Calculated properties

At the r²SCAN+D3(BJ) level, As incorporated on the S sublattice (As_S) (site 4 of 4) in Sn₂S₂SeTe [P1] (sublattice concentration 1/8) shows a substitutional energy of 1.68 eV. At the PBE level, an Al₂Cu(1 1 0) slab [Immm] (thickness t = 6.8 Å) shows an average nearest-neighbour interatomic distance of 2.686 Å, a film thickness t from the outermost nuclear positions of 4.663 Å and a shortest interatomic distance of 2.654 Å. According to PET-OMat-S (machine-learned potential), Al2InGaTe4 [I222] has a cell volume per atom of 29.8 A^3/atom. At the PBE level, the (11-20) surface of MgZnO2 [R-3m] (9.0 Å film) (remark: doubtful: it includes the strain energy of another functional's geometry) shows a specific surface energy of 1.98 J/m². At the PBE level, neutral Hf on the Ti site (Hf_Ti) (site 2 of 3) in HfTi₆N₇ [P1̄] (28 atoms/cell) shows a DOS within ~0.4 eV of EF of 0.399 states/eV per atom. According to HSE06@PBE, a (110)-oriented film of InSb (indium(III) antimonide) (thickness ~12 Å, P replacing the outermost Sb atoms) has a calculated bandgap of 0.72 eV. At the PBE+D3(BJ) level, a 2D form of SnGeS₂Se₂ [P2/m] (2L) shows an average nearest-neighbour interatomic distance of 2.524 Å, a separation of the outermost nuclei along the surface normal of 9.032 Å and an average spacing between neighboring layers of 5.829 Å. According to PBE+D3(BJ), ZnI₂O₆ [P3] (remark: doubtful) has a c of 4.728 Å, an average nearest-neighbour interatomic distance of 1.877 Å and an average spacing between neighboring layers of 4.728 Å. According to PBEsol, Ga3AsP2O12 [C2] has a cell volume per atom of 13.3 A^3/atom. According to PBE, TlAg [Pm-3m] (remark: doubtful) has a DOS within ~0.4 eV of EF of 0.343 states/eV per atom and a mixing energy relative to Tl and Ag in the Im3̄m structure of 122.5 meV/atom. According to WC, Na₂TaNbO₆ [R3] has an electron effective mass of 0.60 m_e. At the HSE06 level, Zn incorporated on the Ga sublattice (Zn_Ga) (site 2 of 2) in In₂Ga₂SSe₃ [P3m1] (sublattice concentration 1/8) (remark: doubtful) shows a calculated largest energy gap near the Fermi level of 0.939 eV, a total magnetization of the cell of 0.500 μ_B and a maximum site-projected spin moment of 0.045 μ_B. According to PET-OMat-S+D3(BJ) (machine-learned potential), a sheet of InGa2Al3Te6 (remark: doubtful: the cell and its end members may not have kept one structure) has an alloy formation energy referenced to the corresponding GaAlTe₂ and InAlTe₂ sheets of -0.680 meV/atom. According to PBEsol, a neutral Si vacancy (site 6 of 7) in Ge5Si7 [Cm] (36-atom cell, Si-rich) has a ΔEf of 2.73 eV. At the r²SCAN+rVV10 level, a hcp ruthenium metal(0001) slab [P6₃/mmc] (thickness t = 4.3 Å) shows a specific surface energy of 3.04 J/m². At the MACE-MPA-0 (machine-learned potential) level, a neutral Se vacancy (site 2 of 5) in Ga8Se5S3 [Cm] (32-atom cell, from the pure elements) (remark: doubtful: it includes the strain energy of another functional's geometry) shows a ΔEf of 2.37 eV. At the PBE level, the (1 0 0) facet of YTaO₄ (yttrium tantalate) [I4̄m2] (thickness t = 4.0 Å) shows an average nearest-neighbour interatomic distance of 1.969 Å, a film thickness t from the outermost nuclear positions of 3.101 Å and a shortest interatomic distance of 1.835 Å. At the r²SCAN+rVV10 level, Ag incorporated on the Hg sublattice (Ag_Hg) (site 3 of 3) in MgCdHg₃S₅ [Imm2] (16.7% Ag-doped) (remark: doubtful: the moment doesn't fit the electron count, so bands are partly filled on this k-mesh) shows a calculated largest energy gap near the Fermi level of 0.623 eV and a calculated HOMO-LUMO energy gap ΔEHL of 0.000 eV. According to LDA, Bi incorporated on the Pb sublattice (Bi_Pb) in SnPbS₂ [P4/mmm] (sublattice concentration 1/8) (remark: doubtful: it includes the strain energy of another functional's geometry) has a substitutional energy of 0.66 eV. According to r2SCAN, the (11-20) surface of GaAlAs2 [P3m1] (12.0 Å film) has a calculated bandgap of 1.54 eV. At the LDA level, a (001) film of HfO2 (about 10 Å thick, with Se for the outermost O) shows a conduction band minimum below the vacuum level of 4.42 eV. At the PBE level, AuCuSn₂ [Imm2] shows a DOS within ~0.2 eV of EF of 0.306 states/eV per atom. At the PET-MAD-S 1.6 (machine-learned potential) level, the (010) surface of AgGaSSe [Cc] (4.1 Å film) shows a specific surface energy of 0.34 J/m². At the HSE06@PBE level, P incorporated on the O sublattice (P_O) in calcite-type aluminum orthoborate [R3̄c] (4.17% P-doped) shows a calculated largest energy gap near the Fermi level of 2.249 eV, a calculated HOMO-LUMO energy gap ΔEHL of 2.212 eV, a total magnetization of the cell of 1 μ_B and a maximum site-projected spin moment of 0.301 μ_B. At the PBE0@PBE level, Al₂GaP₂As [Imm2] shows a calculated smallest valence-to-conduction band gap at the same k-point of 2.956 eV. According to LDA, a CoNiGeSi(1 1 0) slab [P4mm] (thickness t = 6.6 Å) has a work function φ of 4.96 eV. At the AM05 level, CuAgBr₂ [P4̄m2] shows a calculated bandgap of 0.77 eV. According to PBE, a TaNbMo₃(112̄0) slab [R3m] (thickness t = 6.8 Å) has a DOS within ~0.2 eV of EF of 1.092 states/eV per atom. At the rev-vdW-DF2 level, the (11-20) surface of SnGe4Si [P3m1] (6.2 Å film, hydrogen-capped) shows a conduction band minimum below the vacuum level of 3.76 eV. According to PBEsol, the (010) surface of LiC [Immm] (16.9 Å film) has a conduction band minimum below the vacuum level of 3.59 eV. At the PBEsol level, the (11-20) surface of In2Ga3P5 [R3m] (5.9 Å film) shows an average nearest-neighbour interatomic distance of 2.391 Å, a film thickness t from the outermost nuclear positions of 4.694 Å and a shortest interatomic distance of 2.315 Å. According to PBE+D3(BJ), a 2D form of WSTe [P6₃mc] (3L) (remark: doubtful) has a work function φ of 3.08 eV.